According to r²SCAN+rVV10//rev-vdW-DF2, the reaction Ru(tmm)(CO)3* → Ru(CO)3* + tmm* on Ru(0001) precovered with 10.1 H per nm² (1.59 nm² cell, tmm: trimethylenemethane) (remark: the same calculation in rev-vdW-DF2 missed its lab check on clean surfaces' barriers; an adsorbed state may be short-lived; the search may have missed a lower arrangement of the layer; DFT didn't follow the whole path) has an energy barrier for the surface reaction from the adsorbed initial state of 0.44 eV.
At the optB88-vdW//rev-vdW-DF2 level, the reaction Al(C2H5)2(EtCp)* → Al(C2H5)2* + (EtCp)* on Al/Co-terminated CoAl(110) (remark: the same calculation in rev-vdW-DF2 missed its lab check) shows an energy barrier for the surface reaction from the adsorbed initial state of 0.54 eV and a TS energy vs. gas-phase reactant of -2.28 eV.
At the RPBE//rev-vdW-DF2 level, the loss of one F atom from adsorbed SiF4 to the Ir(211) surface, leaving SiF3* and F* (remark: the reactant is unbound in this method, so this means little) shows an energy barrier for the surface reaction from the adsorbed initial state of 0.96 eV.
At the r²SCAN+rVV10//rev-vdW-DF2 level, the loss of one H atom from adsorbed AlH3Cl to the W(110) surface, leaving AlH2Cl* and H* (remark: the same calculation in rev-vdW-DF2 missed its lab check) shows an energy barrier for the surface reaction from the adsorbed initial state of 0.04 eV.
At the RPBE//rev-vdW-DF2 level, the loss of one H atom from adsorbed CH3OH to the Mo(110) surface, leaving CH2OH* and H* shows an energy barrier for the surface reaction from the adsorbed initial state of 0.91 eV and a TS energy vs. gas-phase reactant of 0.63 eV.
At the rev-vdW-DF2 level, the reaction Ni(dmap)2* → Ni(CH3N(CH2)CH2CH(CH3)O)(dmap)* + H* on Ni(111) (dmap: 1-dimethylamino-2-propoxide) (remark: this method missed its lab check) shows an energy barrier for the surface reaction from the adsorbed initial state of 0.81 eV and a TS energy vs. gas-phase reactant of -1.47 eV.
At the r²SCAN+rVV10//rev-vdW-DF2 level, MoO(NH3)Cl4* → MoOCl4* + NH3* on the Mo/N-terminated β-Mo2N(001) surface (remark: the same calculation in rev-vdW-DF2 missed its lab check; only an estimate, as no saddle converged; further bonds break past the saddle) shows an energy barrier for the surface reaction from the adsorbed initial state of 0.44 eV.
According to RPBE//rev-vdW-DF2, I ligand detachment on Al-terminated Al3Ti(110) (Al(N(CH3)2)I → Al(N(CH3)2) + I, all species adsorbed) has an energy barrier for the surface reaction from the adsorbed initial state of 0.95 eV.
According to r²SCAN+rVV10//rev-vdW-DF2, the cleavage of adsorbed C2H5 into adsorbed CH3CH and one H adatom on the Si-terminated (021) face of TiSi2 in the C49 structure (lattice constants ordered a < c < b) (remark: the same calculation in rev-vdW-DF2 missed its lab check) has an energy barrier for the surface reaction from the adsorbed initial state of 1.03 eV.
At the RPBE//rev-vdW-DF2 level, the reaction Ir(Me-amd)(CO)2* → Ir(CO)2* + Me-amd* on Si-terminated IrSi(011) (axes b < a < c) (Me-amd: N,N'-dimethylacetamidinate) shows an energy barrier for the surface reaction from the adsorbed initial state of 0.25 eV and a TS energy vs. gas-phase reactant of -1.17 eV.
According to optB88-vdW//rev-vdW-DF2, the CH3C(CH2)NC(CH3)NCCH3* → CH3CNC(CH3)NC(CH2)CH2* + H* step on the Ni-terminated δ-Ni2Si(100) slab (axes b < a < c) (remark: the same calculation in rev-vdW-DF2 missed its lab check) has an energy barrier for the surface reaction from the adsorbed initial state of 0.93 eV.
At the rev-vdW-DF2 level, SiF2N(CH3)2* dissociation into N(CH3)2* and SiF2* on the Co/Si-terminated CoSi(100) surface (remark: this method missed its lab check) shows an energy barrier for the surface reaction from the adsorbed initial state of 0.86 eV.
At the RPBE//rev-vdW-DF2 level, the elementary step CH3Br* → CH3* + Br* on the Al-terminated (110) surface of γ-TiAl shows an energy barrier for the surface reaction from the adsorbed initial state of 0.82 eV and a TS energy vs. gas-phase reactant of 0.83 eV.
At the rev-vdW-DF2 level, Al(C2H5)F2* dissociation into AlF2* and C2H5* on the Al/Ni-terminated NiAl(110) surface (remark: this method missed its lab check) shows an energy barrier for the surface reaction from the adsorbed initial state of 0.82 eV and a TS energy vs. gas-phase reactant of -1.01 eV.
According to optB88-vdW//rev-vdW-DF2, the reaction Ti(N(CH3)2)3(Cp)* → Ti(N(CH3)2)2(Cp)* + N(CH3)2* on N/Ti-terminated TiN(100) (remark: the same calculation in rev-vdW-DF2 missed its lab check) has an energy barrier for the surface reaction from the adsorbed initial state of 1.00 eV and a TS energy vs. gas-phase reactant of -0.13 eV.
At the optB88-vdW//rev-vdW-DF2 level, the reaction AlH2(N(CH3)2)* → AlH(N(CH3)2)* + H* on Al-terminated θ-CuAl2(001) (remark: the same calculation in rev-vdW-DF2 missed its lab check) shows an energy barrier for the surface reaction from the adsorbed initial state of 0.82 eV and a TS energy vs. gas-phase reactant of -1.49 eV.
According to optB88-vdW//rev-vdW-DF2, SiI3CH2CHCH2* → SiI2CH2CHCH2* + I* on the Si-terminated CoSi2(111) surface (remark: the same calculation in rev-vdW-DF2 missed its lab check) has an energy barrier for the surface reaction from the adsorbed initial state of 0.54 eV and a TS energy vs. gas-phase reactant of -0.36 eV.
According to r²SCAN+rVV10//rev-vdW-DF2, Ir(CH2CHCH2)(CO)3* dissociation into Ir(CO)3* and CH2CHCH2* on the Al/Ir-terminated IrAl(110) surface (remark: the same calculation in rev-vdW-DF2 missed its lab check) has an energy barrier for the surface reaction from the adsorbed initial state of 0.56 eV and a TS energy vs. gas-phase reactant of -3.50 eV.
At the rev-vdW-DF2 level, the reaction CHOH* → COH* + H* on Al-terminated RuAl(100) (remark: this method missed its lab check) shows an energy barrier for the surface reaction from the adsorbed initial state of 1.09 eV.
At the r²SCAN+rVV10//rev-vdW-DF2 level, MoF* → Mo* + F* on hexagonal MoSi2(10-11) (Si-terminated) (remark: the same calculation in rev-vdW-DF2 missed its lab check; the saddle has no imaginary mode on a rigid slab; an earlier saddle may be higher) shows an energy barrier for the surface reaction from the adsorbed initial state of 1.10 eV.
According to RPBE//rev-vdW-DF2, (CH3)3CN* → CH3C(CH3)CH3* + N* on the Si-terminated tetragonal WSi2(112) surface (remark: the saddle is mainly another motion than the bond's breaking) has an energy barrier for the surface reaction from the adsorbed initial state of 1.05 eV.
According to rev-vdW-DF2, isomerization of the cyclic adsorbate cyclo[CCCHCHCH]* to ring-opened CCHCHCHC* on Rh(211) (remark: this method missed its lab check) has an energy barrier for the surface reaction from the adsorbed initial state of 0.44 eV.
According to optB88-vdW//rev-vdW-DF2, CH2CCH2* → CH2CCH* + H* on the Si-terminated NiSi2(111) surface (remark: the same calculation in rev-vdW-DF2 missed its lab check) has an energy barrier for the surface reaction from the adsorbed initial state of 1.59 eV and a TS energy vs. gas-phase reactant of -0.39 eV.
At the r²SCAN+rVV10//rev-vdW-DF2 level, the reaction SiH3Cl* → SiH2Cl* + H* on Si-terminated HfSi(210) (axes b < c < a) (remark: the same calculation in rev-vdW-DF2 missed its lab check; it probably has a faster way to split) shows an energy barrier for the surface reaction from the adsorbed initial state of 0.31 eV and a TS energy vs. gas-phase reactant of -1.35 eV.
According to RPBE//rev-vdW-DF2, the reaction iPr-amd* → CH3CH(CH3)NC(CH3)NC(CH3)CH3* + H* on Cu(111) (iPr-amd: N,N'-diisopropylacetamidinate) has an energy barrier for the surface reaction from the adsorbed initial state of 1.20 eV.
According to optB88-vdW//rev-vdW-DF2, the reaction Ta(NH)I* → TaI* + NH* on N-terminated ε-TaN(10-11) (remark: the same calculation in rev-vdW-DF2 missed its lab check; the saddle has no imaginary mode on a rigid slab) has an energy barrier for the surface reaction from the adsorbed initial state of 0.82 eV.
According to RPBE//rev-vdW-DF2, the reaction C2H2* → 2 CH* on Si-terminated Mo3Si(110) has an energy barrier for the surface reaction from the adsorbed initial state of 1.04 eV and a TS energy vs. gas-phase reactant of -0.61 eV.
At the optB88-vdW//rev-vdW-DF2 level, CH3OH* dissociation into CH3* and OH* on the Al/Rh-terminated RhAl(110) surface (remark: the same calculation in rev-vdW-DF2 missed its lab check) shows an energy barrier for the surface reaction from the adsorbed initial state of 1.42 eV and a TS energy vs. gas-phase reactant of 0.67 eV.
According to RPBE//rev-vdW-DF2, CH3C(CH2)N* → CH2C(CH2)N* + H* on the Si-terminated TaSi2(10-12) surface (remark: the surface itself rearranges) has an energy barrier for the surface reaction from the adsorbed initial state of 1.42 eV.
According to optB88-vdW//rev-vdW-DF2, the elementary step Rh(CH2CHCH2)2* → Rh(CH2CHCH2)(CH2CCH2)* + H* on the Si-terminated (011) surface of MnP-type RhSi (axes b < a < c) (remark: the same calculation in rev-vdW-DF2 missed its lab check; the barrier may be too low, as DFT didn't follow the whole path) has an energy barrier for the surface reaction from the adsorbed initial state of 1.07 eV.
According to RPBE//rev-vdW-DF2, the breakup of surface-bound CNH into adsorbed NH and a C adatom on the Si-terminated (011) face of PtSi (unit cell edges b < a < c) (remark: the surface itself rearranges) has an energy barrier for the surface reaction from the adsorbed initial state of 2.51 eV.
At the optB88-vdW//rev-vdW-DF2 level, the reaction SiH2F2* → SiHF2* + H* on Ni/Si-terminated NiSi(010) (axes b < a < c) (remark: the same calculation in rev-vdW-DF2 missed its lab check) shows an energy barrier for the surface reaction from the adsorbed initial state of 0.16 eV and a TS energy vs. gas-phase reactant of -0.56 eV.